[DFT (r2SCAN)] Ti3MoSi3Ge in Pm, #6: formation energy = -0.39 eV per atom
[revPBE] ordered Ta0.5Nb0.5C in P-6m2, #187: volume = 13.4 A^3/atom
[PET-OMat-S (machine-learned potential)] In3GaN4 in P3m1, +0.5% biaxial strain in the (0001) plane: volume = 15.1 A^3/atom
[DFT-PBE] InGa3P2Sb2 in R3m, #160, with the lattice vectors of InAl3P2Sb2 (remark: doubtful): average DOS within approximately ±0.2 eV of the Fermi level = 0.035 states/eV per atom